{"formula": "monoclinic HfO2", "sg": "P21/c", "case": "Mn on Hf's site, charge +1, spin 2, about C1 symmetry, nucleus: O with 3 Hf at 2.05 to 2.14 Å, 5.19 Å from the atom with the most spin", "xc": "HSE06 hybrid DFT", "remark": "the ground state is unsure", "¹⁷O HFC principal value Aii (lowest in magnitude) [MHz]": 0.40, "¹⁷O principal hyperfine coupling constant (middle by magnitude) [MHz]": 0.53, "largest-magnitude principal value of the ¹⁷O hyperfine tensor [MHz]": -10.0, "core-polarisation term of the isotropic ¹⁷O HFCC [MHz]": 2.90}
{"formula": "low quartz (SiO₂)", "case": "Sn dopant on a Si site complexed with a missing O atom, charge +1, spin 1/2, about C1 symmetry, nucleus: O with 1 Si at 1.60 Å and 1 Sn at 1.95 Å, 1.95 Å from the atom with the most spin", "xc": "HSE06 hybrid DFT", "remark": "this charge is never the stable one", "¹⁷O HFC principal value Aii (lowest in magnitude) [MHz]": -2.50, "¹⁷O principal hyperfine coupling constant (middle by magnitude) [MHz]": -2.76, "largest-magnitude principal value of the ¹⁷O hyperfine tensor [MHz]": -67.6, "core-polarisation term of the isotropic ¹⁷O HFCC [MHz]": 17.7}